Calculated properties

Sc4Rh2CuZn (space group R-3m), (10-10)-oriented surface, 6.6 Å thick film; DFT-r2SCAN; mean distance to the nearest neighbour 2.674 Å; distance between the film's outermost nuclei 5.362 Å; shortest distance between two atoms 2.489 Å
UIrSi3 (space group I4mm), (1 0 0)-oriented surface, 4.1 Å thick film; DFT-PBEsol; mean distance to the nearest neighbour 2.502 Å; distance between the film's outermost nuclei 2.575 Å; shortest distance between two atoms 2.376 Å
CdTe (space group Pmmn), (100) surface, 11.5 Å film; DFT-r2SCAN; mean distance to the nearest neighbour 2.803 Å; distance between the film's outermost nuclei 9.694 Å; shortest distance between two atoms 2.764 Å
Cu3In (space group I4/mmm), (1 0 0)-oriented surface, 5.7 Å thick film; DFT-r2SCAN; mean distance to the nearest neighbour 2.596 Å; distance between the film's outermost nuclei 4.341 Å; shortest distance between two atoms 2.552 Å
Mg3RhAg2 (space group P4/mmm), (101) surface, 9.1 Å film; DFT-r2SCAN; mean distance to the nearest neighbour 2.722 Å; distance between the film's outermost nuclei 8.231 Å; shortest distance between two atoms 2.559 Å
Li2CaI4 (space group C2/m), (110) surface, 8.6 Å film; DFT-HSE06; mean distance to the nearest neighbour 2.749 Å; distance between the film's outermost nuclei 8.141 Å; shortest distance between two atoms 2.622 Å
InAlAsSb (space group Pmmn), (100) surface, 7.5 Å film; DFT-PBEsol; mean distance to the nearest neighbour 2.693 Å; distance between the film's outermost nuclei 5.796 Å; shortest distance between two atoms 2.553 Å
YFe2GeP (space group I4mm), (100) surface, 7.7 Å film; DFT-PBEsol; mean distance to the nearest neighbour 2.348 Å; distance between the film's outermost nuclei 6.338 Å; shortest distance between two atoms 2.157 Å
CoNiGeSi (space group Pmm2), (110) surface, 4.4 Å film; DFT-PBEsol; mean distance to the nearest neighbour 2.327 Å; distance between the film's outermost nuclei 2.656 Å; shortest distance between two atoms 2.297 Å
Ni2Cu13 (space group P-1), (1 0 0)-oriented surface, 8.1 Å thick film; DFT-r2SCAN; mean distance to the nearest neighbour 2.439 Å; distance between the film's outermost nuclei 7.154 Å; shortest distance between two atoms 2.369 Å
Nb3W4Mo (space group P4mm), (1 1 0)-oriented surface, 4.5 Å thick film; DFT-r2SCAN; mean distance to the nearest neighbour 2.614 Å; distance between the film's outermost nuclei 2.338 Å; shortest distance between two atoms 2.549 Å
Mg4Y3Cu2, (001) thin film, ca. 8 Å thick, in the ordered crystal's own setting, outermost Y sites occupied by La; DFT-PBEsol; mean distance to the nearest neighbour 2.835 Å; height between the outermost atoms 5.833 Å; distance from a replaced site to the nearest atom of the rest of the film 2.817 Å
GdZnAsO (space group P4/nmm), (1 0 0)-oriented surface, 3.9 Å thick film; DFT-PBEsol; mean distance to the nearest neighbour 2.275 Å; distance between the film's outermost nuclei 2.781 Å; shortest distance between two atoms 2.135 Å
SnPtS3Se (space group Cm), two-dimensional structure, 1-layer-thick film; r2SCAN+D3(BJ); mean distance to the nearest neighbour 2.458 Å; height between the outermost atoms 3.132 Å; lattice constant a 3.637 Å; lattice constant b 12.50 Å
CsScS2 (space group R3m), (11-20)-oriented surface, 9.6 Å thick film; DFT-HSE06; mean distance to the nearest neighbour 2.708 Å; distance between the film's outermost nuclei 9.563 Å; shortest distance between two atoms 2.417 Å
Y3Cu2Zn4, (001) thin film, ca. 8 Å thick, in the ordered crystal's own setting, outermost Y sites occupied by Sc; DFT-PBEsol; mean distance to the nearest neighbour 2.589 Å; height between the outermost atoms 5.334 Å; distance from a replaced site to the nearest atom of the rest of the film 2.787 Å
Ta2WB2, (100) thin film, ca. 12 Å thick, in the ordered crystal's own setting, outermost Ta sites occupied by Nb; DFT-PBEsol; mean distance to the nearest neighbour 2.173 Å; height between the outermost atoms 10.97 Å; distance from a replaced site to the nearest atom of the rest of the film 2.314 Å
LaZn3Al (space group I4mm), (100) surface, 6.5 Å film; DFT-r2SCAN; mean distance to the nearest neighbour 2.647 Å; distance between the film's outermost nuclei 4.622 Å; shortest distance between two atoms 2.412 Å
Ca2YAg (space group P4mm), (1 1 0)-oriented surface, 12.9 Å thick film; DFT-r2SCAN; mean distance to the nearest neighbour 3.210 Å; distance between the film's outermost nuclei 10.64 Å; shortest distance between two atoms 2.935 Å
GaAl3N3Sb (space group P3m1), two-dimensional structure, 1-layer-thick film; r2SCAN+rVV10; mean distance to the nearest neighbour 2.007 Å; height between the outermost atoms 10.31 Å; lattice constant a 3.102 Å
W3MoS4Te4 (space group Cm), two-dimensional structure, 1-layer-thick film; r2SCAN+rVV10; mean distance to the nearest neighbour 2.525 Å; height between the outermost atoms 3.683 Å; lattice constant a 3.353 Å; lattice constant b 11.56 Å
Y2Pd2In (space group P4/mbm), (1 0 0)-oriented surface, 3.8 Å thick film; DFT-r2SCAN; mean distance to the nearest neighbour 2.752 Å; distance between the film's outermost nuclei 2.318 Å; shortest distance between two atoms 2.731 Å
Nb2CuCS2 (space group P3m1), (11-20)-oriented surface, 6.6 Å thick film; DFT-PBEsol; mean distance to the nearest neighbour 2.181 Å; distance between the film's outermost nuclei 5.849 Å; shortest distance between two atoms 2.089 Å
Ag5Sn (space group C2/m), (0 1 0)-oriented surface, 8.8 Å thick film; DFT-r2SCAN; mean distance to the nearest neighbour 2.814 Å; distance between the film's outermost nuclei 7.098 Å; shortest distance between two atoms 2.774 Å